{"compound": "bare W(110) versus amorphous Si3N4 with 4.3 NH2 and 4.3 NH per nm²", "system": "initial uptake of Mo(CO)6 after the inhibitor benzenethiol (100 Pa; a full layer wherever it stays), precursor at 10 Pa", "method": "transition-state theory on rev-vdW-DF2//r2SCAN+rVV10 (no better than guessing on published processes)", "remark": "this method missed its lab check on sticking probabilities; first steps on ideal surfaces, not a film's selectivity; one patch of a glass that a learned potential made; the slab has a lower form; this approach missed its lab check on selectivity; uptake on W(110) is rough", "log10 uptake rate on W(110) minus log10 uptake rate on Si3N4 at 150 °C": 8.3, "log10 uptake rate on W(110) minus log10 uptake rate on Si3N4 at 250 °C": 5.6, "log10 uptake rate on W(110) minus log10 uptake rate on Si3N4 at 350 °C": 5.0}